Sc4Mg3 [I4/mmm, #139] was studied in r²SCAN+rVV10, where its G equals 33 GPa and its Young modulus equals 82 GPa. Ca2V3O8 [C2/m, #12] was studied in DFT (r2SCAN), where its computed band-gap energy equals 0.4 eV.